First-principles data

r2SCAN with semicore states gives the 36 Zn atoms in amorphous gallium zinc oxide with an atomic Ga:Zn ratio of 1:1 (no defects, quench #4) (remark: such values missed their lab check; a learned potential made the glass) an overall mean magnitude of the ⁶⁷Zn NMR quadrupolar coupling C_Q of 22.2 MHz, a mean absolute ⁶⁷Zn quadrupolar coupling constant C_Q over the 27 sites coordinated by 4 O atoms of 22.8 MHz and a mean absolute ⁶⁷Zn quadrupolar coupling constant C_Q over the 8 sites coordinated by 5 O atoms of 20.9 MHz.
LAK on r2SCAN geometries predicts that the 36 Zn atoms in amorphous In-Ga-Zn oxide (In:Ga:Zn = 5:1:6) (defect-free, quenched sample 6) (remark: such values missed their lab check; a learned potential made the glass) has an overall mean magnitude of the ⁶⁷Zn NMR quadrupolar coupling C_Q of 21.5 MHz, a mean absolute ⁶⁷Zn quadrupolar coupling constant C_Q over the 31 sites coordinated by 4 O atoms of 22.1 MHz and a mean absolute ⁶⁷Zn quadrupolar coupling constant C_Q over the 5 sites coordinated by 5 O atoms of 17.8 MHz.